DFT results

With r²SCAN, we obtain for Au at the Σ13 (320) symmetric tilt grain boundary about [001] in fcc Cu (A = 0.69 nm² per solute) (remark: not checked against measurements) a free-surface segregation energy from a substitutional site in bulk Cu (negative if bound) (solute at its most stable site on either fracture surface) of -0.69 eV.